DFT results

[r²SCAN+rVV10] monoclinic (P21/c) Hf0.5Zr0.5O2 where La and Y occupy 3.12% and 3.12% of the cation sites and compensating vacancies occupy 1.56% of the O sites, no applied stress, one SQS realization with cell contents Hf15Zr15LaYO63 (remark: not checked against measurements): ⟨ε∞⟩ = 4.69
[DFT (r2SCAN)] monoclinic (P21/c) ZrO2 with N on 1.56% of the anion sites and F on 1.56% of the anion sites, Zr32O62NF supercell, cell shape and volume relaxed to zero stress (remark: not checked against measurements): ⟨ε∞⟩ = 4.87
[r²SCAN+rVV10] P21/c monoclinic phase of ZrO2 with Er dopants at 18.8% of cation sites and charge-neutralizing O vacancies at 4.69% of sites, no applied stress, one SQS realization with cell contents Zr26Er6O61 (remark: not checked against measurements): ⟨ε∞⟩ = 4.64
[DFT (r2SCAN)] N-doped tetragonal (P42/nmc) ZrO2 with N on 3.12% of anion sites and charge-compensating O vacancies on 1.56% of O sites, epitaxially constrained to the polar phase's +2% biaxially strained (001) plane, in its own most stable orientation, Zr32O61N2 cell (remark: not checked against measurements; the tetragonal cell is distorted, and is tetragonal only on average): ⟨ε∞⟩ = 4.88
[DFT (LDA)] tetragonal (P42/nmc) Hf0.5Zr0.5O2:B with B at a cation-site fraction of 12.5% and compensating V_O at an O-site fraction of 3.12%, no applied stress, one SQS realization with cell contents Hf14Zr14B4O62 (remark: not checked against measurements; the tetragonal cell is distorted, and is tetragonal only on average; the cell is held, and may deform if free): ⟨ε∞⟩ = 5.11
[r²SCAN+rVV10] P21/c HfO2 with 75% of the cations replaced by Zr, no applied stress, one SQS realization with cell contents Zr24Hf8O64 (remark: not checked against measurements): ⟨ε∞⟩ = 4.82
[DFT (r2SCAN)] HfO2 (tetragonal, P42/nmc) with [Sr] = 6.25% of cation sites, compensating [V_O] = 3.12% of O sites and the dopants filling consecutive cation planes normal to the FE-phase b axis one by one, Hf30Sr2O62 supercell, cell shape and volume relaxed to zero stress (remark: not checked against measurements; the tetragonal cell is distorted, and is tetragonal only on average): ⟨ε∞⟩ = 4.63
[hybrid DFT (HSE06)] polar o-phase of HfO2 (space group Pca2_1) doped with W at 12.5% of cation sites and charge-balanced by vacancies on 6.25% of cation sites, no applied stress, one SQS realization with cell contents Hf26W4O64 (remark: not checked against measurements; the cell is held, and may deform if free): ⟨ε∞⟩ = 4.43
[r²SCAN+rVV10] Al,Ga-codoped t-ZrO2 (P42/nmc) with 6.25% Al and 6.25% Ga on the cation sublattice and 3.12% of O sites vacant for charge compensation, no applied stress, one SQS realization with cell contents Zr28Al2Ga2O62 (remark: not checked against measurements; the tetragonal cell is distorted, and is tetragonal only on average): ⟨ε∞⟩ = 4.87
[DFT-PBEsol] P21/c monoclinic phase of HfO2 with Mg dopants at 6.25% of cation sites and charge-neutralizing O vacancies at 3.12% of sites, no applied stress, one SQS realization with cell contents Hf30Mg2O62 (remark: not checked against measurements): ⟨ε∞⟩ = 4.80
[DFT (r2SCAN)] P21/c ZrO2 with 37.5% of the cations replaced by Sn, no applied stress, one SQS realization with cell contents Zr20Sn12O64 (remark: not checked against measurements; the monoclinic phase is strongly distorted): ⟨ε∞⟩ = 4.61
[hybrid DFT (HSE06)] P21/c HfO2 with 12.5% of the cations replaced by Te, no applied stress, one SQS realization with cell contents Hf28Te4O64 (remark: not checked against measurements): ⟨ε∞⟩ = 4.47
[hybrid DFT (HSE06)] P21/c monoclinic phase of HfO2 with Al dopants at 18.8% of cation sites and charge-neutralizing O vacancies at 4.69% of sites, no applied stress, one SQS realization with cell contents Hf26Al6O61 (remark: not checked against measurements): ⟨ε∞⟩ = 4.00
[r²SCAN+rVV10] tetragonal (P42/nmc) ZrO2:Zn with Zn at a cation-site fraction of 3.12% and compensating V_O at an O-site fraction of 1.56%, epitaxially strained to the (001) plane of the polar phase at 0% biaxial strain, in its own lowest-energy orientation, single Zr31ZnO63 SQS (remark: not checked against measurements): ⟨ε∞⟩ = 5.03
[r²SCAN+rVV10] monoclinic (P21/c) HfO2 where Gd and Ce occupy 6.25% and 3.12% of the cation sites and compensating vacancies occupy 1.56% of the O sites, no applied stress, one SQS realization with cell contents Hf29Gd2CeO63 (remark: not checked against measurements): ⟨ε∞⟩ = 4.63
[DFT-PBEsol] Hf0.5Zr0.5O2, tetragonal, S.G. P42/nmc, cation sites 6.25% Ca and 6.25% W, no applied stress, one SQS realization with cell contents Hf14Zr14Ca2W2O64 (remark: not checked against measurements; the tetragonal cell is distorted, and is tetragonal only on average): ⟨ε∞⟩ = 5.36
[DFT-PBEsol] tetragonal (P42/nmc) ZrO2:Ga with Ga at a cation-site fraction of 6.25% and compensating V_O at an O-site fraction of 1.56%, epitaxially strained to the (001) plane of the polar phase at -2% biaxial strain, in its own lowest-energy orientation, single Zr30Ga2O63 SQS (remark: not checked against measurements): ⟨ε∞⟩ = 5.51
[r²SCAN+rVV10] vacancy-compensated Sb-doped Pca2₁ Hf0.5Zr0.5O2, Sb on 6.25% of cation sites and vacancies on 1.56% of O sites, no applied stress, one SQS realization with cell contents Hf15Zr15Sb2O63 (remark: not checked against measurements): ⟨ε∞⟩ = 5.02
[DFT-PBEsol] titanium-doped Hf0.5Zr0.5O2 in the polar Pca2_1 phase, Ti on 9.38% of cation sites, no applied stress, one SQS realization with cell contents Zr15Hf14Ti3O64 (remark: not checked against measurements): ⟨ε∞⟩ = 5.53
[hybrid DFT (HSE06)] ZrO2, tetragonal, S.G. P42/nmc, cation sites 3.12% Mg and 3.12% W, no applied stress, one SQS realization with cell contents Zr30MgWO64 (remark: not checked against measurements; the tetragonal cell is distorted, and is tetragonal only on average): ⟨ε∞⟩ = 4.69
[DFT (LDA)] monoclinic (P21/c) Hf0.5Zr0.5O2 where Y and Ga occupy 6.25% and 6.25% of the cation sites and compensating vacancies occupy 3.12% of the O sites, no applied stress, one SQS realization with cell contents Hf14Zr14Y2Ga2O62 (remark: not checked against measurements): ⟨ε∞⟩ = 4.98
[hybrid DFT (HSE06)] m-ZrO2 (space group P21/c) with substitutional Al at 12.5% of cation sites and F at 6.25% of anion sites, no applied stress, one SQS realization with cell contents Zr28Al4O60F4 (remark: not checked against measurements): ⟨ε∞⟩ = 4.25
[r²SCAN+rVV10] polar orthorhombic (Pca21) ZrO2 with Ga on 3.12% of the cation sites and Ta on 3.12% of the cation sites, stress-free, one quasi-random Zr30GaTaO64 cell (remark: not checked against measurements): ⟨ε∞⟩ = 5.06
[DFT (r2SCAN)] tetragonal (P42/nmc) HfO2 with Ca on 9.38% of the cation sites and compensating vacancies on 4.69% of the O sites, stress-free, one quasi-random Hf29Ca3O61 cell (remark: not checked against measurements; the tetragonal cell is distorted, and is tetragonal only on average; the cell is held, and may deform if free; nearer to cubic than to tetragonal): ⟨ε∞⟩ = 4.54